{"formula": "AlF2* on Mo(111)", "xc": "rev-vdW-DF2", "shortest Al–Mo bond length between adsorbate and surface [Å]": 2.69, "shortest F–Mo bond length between adsorbate and surface [Å]": 2.21, "longest aluminum-fluorine bond length in the adsorbate [Å]": 1.80}
{"formula": "beta-molybdenum monoboride", "case": "monocrystalline with (111) top facet, current flow in the plane of that facet and normal to [10-1], zero surface specularity", "xc": "r2SCAN + a Boltzmann size-effect model", "remark": "not checked against measurements; its bulk resistivity comes from a calculation that missed its lab check", "film resistivity ρ at t = 5 nm, T = 295 K [μΩ-cm]": 20.0, "film resistivity ρ at t = 10 nm, T = 295 K [μΩ-cm]": 16.3, "film resistivity ρ at t = 20 nm, T = 295 K [μΩ-cm]": 14.3}